DFT results

compound	space group	functional	energy of formation [eV per atom]
Pt$_{3}$TeS$_{2}$Se$_{3}$	No. 156	rVV10	-0.35
CdZnO$_{2}$ (cadmium zinc oxide)	No. 115	r²SCAN	-1.37